Calculated properties

## Hf2RuPdP2 in Ama2, orthorhombic
DFT (PBEsol) results
remark: doubtful: two programs disagree under PBEsol
average electron effective mass: 0.39 m0

## Hf3ZrS5Te3 in P3m1
PET-OMat-S (machine-learned potential) results
remark: doubtful: it includes the strain energy of another functional's geometry
formation enthalpy: -1.29 eV per atom